Calculated properties

Al2Te2S3 (space group C2/m), lattice fixed to that of Ga2Te2S3 / r2SCAN+D3(BJ) (remark: doubtful: two programs disagree under rev-vdW-DF2) / electron effective mass 0.63 electron masses
C4H8N2S4 (space group C2/m) / rVV10 (remark: doubtful) / electron effective mass 1.40 electron masses
KTlI2 (space group R-3m), at 6 GPa / GLLB-SC / electron effective mass 0.68 electron masses
Cu2ZnSiS2Se2 (space group Fmm2), at 12 gigapascals / r²SCAN (remark: doubtful) / electron effective mass 0.23 electron masses
PoPBr (space group P3m1) / TASK / electron effective mass 0.24 electron masses
C24H28N2O4 (space group C2/c) / vdW-DF-cx / electron effective mass 1.85 electron masses
beta-beryllium monoxide, +2% biaxial strain parallel to (100) / PBEsol / electron effective mass 0.56 electron masses
KCuBi2O2Se2 (space group P-4m2) / HSE06 / electron effective mass 0.19 electron masses
GaTlF6 (space group R-3) / HSE06 / electron effective mass 0.55 electron masses
CsSrBi (space group P4/nmm), at 2 gigapascals / mBJ / electron effective mass 0.25 electron masses
LaTaO4 (space group Cmc21), -1.5% uniaxial strain along [100] / PBEsol (remark: doubtful) / electron effective mass 1.22 electron masses
C6H6INO (space group P21) / LDA (remark: doubtful) / electron effective mass 4.76 electron masses